Simulation summary

GaZnON (space group Pmc2_1) was studied in r²SCAN, where its rms vibrational amplitude of O in the a direction at 298 K equals 0.076 Å, its RMS atomic displacement (O, b axis, 298 K) equals 0.070 Å, its rms displacement of O along c at 298 K equals 0.070 Å, its rms vibrational amplitude of N in the a direction at 298 K equals 0.066 Å, its RMS atomic displacement (N, b axis, 298 K) equals 0.072 Å and its rms displacement of N along c at 298 K equals 0.074 Å.